Computed values

Crystal; Symmetry; System; Theory; Remark; Result
amorphous form of InGaZnO4; -; O atom (bonded to 2 In and 1 Zn at 2.01 to 2.06 Å), defect-free quenched configuration #7; r²SCAN with semicore states; "such values missed their lab check; a learned potential made the glass"; NQCC C_Q for ¹⁷O 3.17 MHz
α-quartz silica; #154; C-Zr pair (CSi–ZrSi), charge 0, C1 symmetry, local vibrational mode: the 5th highest of 5, mostly of atoms other than the defect's C, in a phonon gap; r2SCAN meta-GGA; "its lab check passed, but had no case like this; the structure may be metastable in r2SCAN; may lie within the host's longitudinal optical band"; ¹²C→¹³C isotope shift of the harmonic frequency for the defect's C atom -3.0 cm-1